DFT results

When an ordered monolayer of the thiol C18H38S (R-SH → RS* + ½ H2, R = octadecyl) on pristine (0001) facet of Ru (5.29 molecules per nm², 1 per cell) is calculated with BEEF-vdW on rev-vdW-DF2 geometries (remark: not checked against measurements), the energy change per molecule on reaction of the gas with the uncoated surface (negative if energy is released) is -3.09 eV and the Φ_bare is 5.23 eV.
We ran r2SCAN+rVV10 on rev-vdW-DF2 geometries on an ordered monolayer of the phosphonic acid C6H2F5O3P (R-PO(OH)2 → RPO3H* + ½ H2, R = pentafluorophenyl) on pristine (110) facet of Ta (3.72 molecules per nm², 2 per cell) (remark: not checked against measurements) and found that its energy change per molecule on reaction of the gas with the uncoated surface (negative if energy is released) is -3.60 eV and its Φ_bare is 5.00 eV.
When an ordered monolayer of the carboxylic acid C13H10O2 (R-COOH → RCOO* + ½ H2, R = biphenyl-4-yl) on pristine (111) facet of Ir (5.24 molecules per nm², 2 per cell) is calculated with rev-vdW-DF2 (remark: not checked against measurements; a thicker slab probably binds a little more strongly), the energy change per molecule on reaction of the gas with the uncoated surface (negative if energy is released) is -1.33 eV and the area-normalised energy of reaction between the uncoated substrate and the vapour (negative when exothermic) is -7.0 eV/nm².
We ran r2SCAN+rVV10 on rev-vdW-DF2 geometries on an ordered monolayer of the thiol C11H24S (R-SH → RS* + H*, R = undecyl, H* on a surface anion) on uncoated rutile-phase SnO2(110) (2.33 molecules per nm², 1 per cell) (remark: not checked against measurements; sensitive to the slab's thickness) and found that its energy change per molecule on reaction of the gas with the uncoated surface (negative if energy is released) is -3.04 eV.
We ran rev-vdW-DF2 on an ordered monolayer of the thiol C2H6S (R-SH → RS* + H*, R = ethyl, H* on a surface anion) on bare AlN(10-10) (2.59 molecules per nm², 2 per cell) (remark: not checked against measurements) and found that its energy change per molecule on reaction of the gas with the uncoated surface (negative if energy is released) is -3.12 eV and its area-normalised energy of reaction between the uncoated substrate and the vapour (negative when exothermic) is -8.1 eV/nm².
We ran optB88-vdW on rev-vdW-DF2 geometries on an ordered monolayer of the carboxylic acid C7H6O2 (R-COOH → RCOO* + H*, R = phenyl, H* on a surface anion) on uncoated rutile-phase TiO2(110) (5.23 molecules per nm², 2 per cell) (remark: not checked against measurements; sensitive to the slab's thickness; not every molecule is bonded to the surface; protons moved, so the layer isn't quite the equation's product) and found that its energy change per molecule on reaction of the gas with the uncoated surface (negative if energy is released) is -1.88 eV.
We ran rev-vdW-DF2 on an ordered monolayer of the carboxylic acid C7H6O2 (R-COOH → RCOO* + ½ H2, R = phenyl) on pristine (110) face of NiAl (4.33 molecules per nm², 2 per cell) (remark: not checked against measurements) and found that its energy change per molecule on reaction of the gas with the uncoated surface (negative if energy is released) is -1.89 eV, its area-normalised energy of reaction between the uncoated substrate and the vapour (negative when exothermic) is -8.2 eV/nm² and its Φ_bare is 4.92 eV.
When an ordered monolayer of the sulfonic acid C8H18O3S (R-SO3H → RSO3* + ½ H2, R = octyl) on bare Ag(111) (3.47 molecules per nm², 1 per cell) is calculated with optB88-vdW on rev-vdW-DF2 geometries (remark: not checked against measurements), the energy change per molecule on reaction of the gas with the uncoated surface (negative if energy is released) is -1.72 eV.